| Compound | Space group | System | Functional | Result | measured |
|---|---|---|---|---|---|
| Rb2TiCl5 | P4/mmm | - | PBEsol+DMFT | maximum long-time d-shell magnetic moment in the paramagnetic phase 0.987 μ_B; maximum equal-time d-shell moment 1.399 μ_B | - |
| V$_{3}$Mo$_{3}$Sn$_{2}$ | #155 | 1 + 1 superlattice | PET-MAD-S 1.6 (machine-learned potential) | atomic volume 15.7 Å^3/atom | - |
| aluminium antimonide (AlSb) | #136 | - | PBEsol | heat of formation -0.05 eV per atom | AlSb (F-43m): formation enthalpy = -50.2 kJ/mol |
| RbCuC2 | P4/mmm | - | HSE06+BSE | median energy of optical transitions 3.978 eV | - |